Calculated properties

Crystal, Symmetry, System, Functional, Remark, Result
CoSi, Pm3̄m, at the lattice parameters of OsSi, DFT (PBEsol), -, density of states within about 0.2 eV of the Fermi level 0.727 states/eV per atom; spin polarisation near the Fermi level -48.67 %; largest spin moment on one atom 0.821 μB
MnCoPd₃Pt₃, Pmm2, +4.5% shear deformation between [010] and [100], DFT (PBE), -, density of states within about 0.2 eV of the Fermi level 1.121 states/eV per atom; spin polarisation near the Fermi level -32.39 %; largest spin moment on one atom 3.859 μB; energy relative to the unstrained cell 10.11 meV/atom; shear stress 4.863 GPa
In₂B₂N₃As, P6̄m2, -, r2SCAN meta-GGA, -, density of states within about 0.2 eV of the Fermi level 0.275 states/eV per atom
Mg2LiGe, F-43m, -, rSCAN, doubtful, density of states within about 0.2 eV of the Fermi level 0.373 states/eV per atom; mean Fermi velocity 8.094 10⁵ m/s
NbMoAs₂, P6̄m2, +3.6% shear deformation between [11̄00] and [112̄0], r2SCAN meta-GGA, -, density of states within about 0.2 eV of the Fermi level 0.642 states/eV per atom
SnSi₇, P3m1, -, r2SCAN meta-GGA, -, density of states within about 0.2 eV of the Fermi level 0.065 states/eV per atom
Re₂S₃Se, P3m1, -, PBE+D3(BJ), -, density of states within about 0.2 eV of the Fermi level 0.791 states/eV per atom
NbWO4, Cmmm, -0.8% uniaxial strain along [010], DFT (PBEsol), -, "density of states within about 0.2 eV of the Fermi level 0.485 states/eV per atom; energy relative to the unstrained cell 1.345 meV/atom; uniaxial stress, positive in tension -4.275 GPa"
GaBAsBi, R3m, -, r2SCAN+rVV10, -, density of states within about 0.2 eV of the Fermi level 0.350 states/eV per atom
Nb₂AsP, Imm2, +0.8% equibiaxial strain in (001), DFT (PBEsol), doubtful, density of states within about 0.2 eV of the Fermi level 0.171 states/eV per atom; mean Fermi velocity 3.183 10⁵ m/s
TiCoNi₂Al₄, Pm, -, DFT (PBEsol), -, density of states within about 0.2 eV of the Fermi level 0.584 states/eV per atom
PtNi₃Zn₄, R3, -, WC, -, density of states within about 0.2 eV of the Fermi level 0.492 states/eV per atom